Computed values

| Formula | Space group | System | Functional | Remark | Result |
|---|---|---|---|---|---|
| rutile GeO₂ | P4₂/mnm | Si substitutional on O (Si_O) | DFT-r2SCAN | - | unpaired electrons (charge +4) 0.0; unpaired electrons (charge +2) 0.0; unpaired electrons (charge +1) 1 |
| 2H-WS₂ | - | Ru substitutional on W (Ru_W) | r2SCAN+rVV10 | the spin is unsure | unpaired electrons (charge +1) 1; unpaired electrons (charge 0) 0.0; local moment on the Ru atom (charge +1, in its PAW sphere) 0.30 μB |
| sinoite (Si₂ON₂) | - | Cd substitutional on Si (Cd_Si) | DFT-r2SCAN | - | unpaired electrons (charge -1) 1; unpaired electrons (charge -2) 0.0; unpaired electrons (charge -4) 0.0 |
| zincblende GaAs | F-43m | Co substitutional on Ga (Co_Ga) | DFT-r2SCAN | - | unpaired electrons (charge 0) 2; unpaired electrons (charge -1) 3; local moment on the Co atom (charge 0, in its PAW sphere) 1.98 μB; local moment on the Co atom (charge -1, in its PAW sphere) 2.20 μB |
| triclinic ordered Hf₀.₅Zr₀.₅O₂ | P-1 | F substitutional on O (F_O), ordered alloy, Wyckoff 2i, site environment 1 Hf + 2 Zr + 1 O, d_avg = 2.20 Å | DFT-r2SCAN | - | unpaired electrons (charge +1) 0.0; unpaired electrons (charge 0) 1 |
| α-AlF3 | R-3c | interstitial Cr | DFT-r2SCAN | a lower state may be missing | unpaired electrons (charge +2) 4; unpaired electrons (charge +1) 5; local moment on the Cr atom (charge +2, in its PAW sphere) 3.48 μB; local moment on the Cr atom (charge +1, in its PAW sphere) 4.10 μB |
| wurtzite InN | P63mc | Cu on In's site | DFT-r2SCAN | the spin is unsure | unpaired electrons (charge +2) 0.0; unpaired electrons (charge +1) 3; unpaired electrons (charge 0) 2; local moment on the Cu atom (charge +1, in its PAW sphere) 0.80 μB; local moment on the Cu atom (charge 0, in its PAW sphere) 0.73 μB |
| As2Se3 | C2/m | interstitial W | r2SCAN+rVV10 | the spin is unsure; a lower state may be missing | unpaired electrons (charge +5) 1; unpaired electrons (charge +4) 0.0; unpaired electrons (charge +2) 0.0; unpaired electrons (charge 0) 0.0; unpaired electrons (charge -2) 0.0; local moment on the W atom (charge +5, in its PAW sphere) 0.57 μB |
| YAG (Y3Al5O12) | Ia-3d | Ge on Al's site, on the 24d site with 4 O neighbours at a mean 1.77 Å | DFT-r2SCAN | - | unpaired electrons (charge +1) 0.0; unpaired electrons (charge 0) 1; unpaired electrons (charge -1) 0.0 |
| cubic Y2O3 | Ia-3 | Na on Y's site, on the 8a site with 6 O neighbours at a mean 2.28 Å | DFT-r2SCAN | - | unpaired electrons (charge +1) 1; unpaired electrons (charge 0) 0.0; unpaired electrons (charge -1) 1; unpaired electrons (charge -2) 0.0 |
| 2H-WSe₂ | - | vanadium substitutional on W | r2SCAN+rVV10 | - | unpaired electrons (charge 0) 1; unpaired electrons (charge -1) 0.0; local moment on the V atom (charge 0, in its PAW sphere) 0.45 μB |
| 4H-SiC | - | Ba substitutional on Si (Ba_Si), lattice site of multiplicity 2 and Wyckoff letter a, bonded to 4 C, bond lengths averaging 1.88 Å | DFT-r2SCAN | the spin is unsure | unpaired electrons (charge +1) 3; unpaired electrons (charge 0) 2; unpaired electrons (charge -1) 1; unpaired electrons (charge -2) 0.0; local moment on the Ba atom (charge +1, in its PAW sphere) 0.18 μB; local moment on the Ba atom (charge 0, in its PAW sphere) 0.13 μB |
| β-Ga₂O₃ | C2/m | Cr interstitial (Crᵢ) | DFT-r2SCAN | a lower state may be missing | unpaired electrons (charge +4) 2; unpaired electrons (charge +3) 3; unpaired electrons (charge +1) 5; unpaired electrons (charge 0) 4; local moment on the Cr atom (charge +4, in its PAW sphere) 1.93 μB; local moment on the Cr atom (charge +3, in its PAW sphere) 2.60 μB |
| orthorhombic GeSe | - | In substitutional on Ge (In_Ge) | r2SCAN+rVV10 | - | unpaired electrons (charge 0) 1; unpaired electrons (charge -1) 0.0; local moment on the In atom (charge 0, in its PAW sphere) 0.20 μB |
| zincblende ZnTe | - | Al interstitial (Alᵢ) | r2SCAN+rVV10 | the spin is unsure; a lower state may be missing; the guest may have taken a host atom's site | unpaired electrons (charge +2) 1; unpaired electrons (charge +1) 0.0 |
| α-Al₂O₃ | - | Ta interstitial (Taᵢ) | DFT-r2SCAN | the spin is unsure; a lower state may be missing | unpaired electrons (charge +3) 0.0; unpaired electrons (charge +1) 2; unpaired electrons (charge 0) 1; unpaired electrons (charge -2) 1; unpaired electrons (charge -3) 0.0; local moment on the Ta atom (charge +1, in its PAW sphere) 1.30 μB |